VPd₆In [P4/mmm] by optB88-vdW → density of states within about 0.2 eV of the Fermi level 0.603 states/eV per atom, spin polarisation near the Fermi level 46.50 %, largest spin moment on one atom 0.691 μB